First-principles data

Task: estimate the r2SCAN+rVV10 result for monoclinic Sr2CdTeO6 (No. 14).
Answer: bulk modulus 134 GPa

Q: What does r2SCAN+rVV10 give for monoclinic GaTi2VO8 (No. 7)?
A: The energy of formation is -2.86 eV per atom.